* Ba3ZrTi2O9 (Pmm2), +2% uniaxial strain along [001]: SCAN (remark: doubtful) hole mass (harmonic mean over directions) 1.378 m_e
* 10H-carborundum (P3m1), +2% uniaxial strain along [0001], other dimensions held: SevenNet-0 (machine-learned potential) energy relative to the unstrained cell 5.383 meV/atom, uniaxial stress, positive in tension 8.109 GPa